Computed values

Be$_2$SnGeP$_4$(100) (No. 82), 10.5 Å thick layer by r²SCAN -> average nearest-neighbour interatomic distance 2.217 Å, vertical distance between the film's topmost and bottommost nuclei 10.54 Å, minimum distance between any two atoms 2.092 Å